| compound | space group | system | method | remark | result |
|---|---|---|---|---|---|
| RuYF₆ | R-3m, no. 166 | - | r²SCAN | doubtful | highest spin magnetic moment among all atomic sites 0.704 Bohr magnetons |
| PbGe₁₄Si | P3m1, no. 156 | 3 GPa | optB88-vdW | - | density of states within about 0.4 eV of the Fermi energy 0.119 states/eV per atom |